Calculated properties

[DFT-HSE06] YRhGe (Pnma), (110) surface, 5.4 Å film (remark: doubtful: it includes the strain energy of another functional's geometry): surface energy = 1.69 J/m²
[DFT-r2SCAN] Al6PtSr (#123), neutral Pt vacancy, supercell of 32 atoms: density of states within about 0.4 eV of the Fermi level = 0.283 states/eV per atom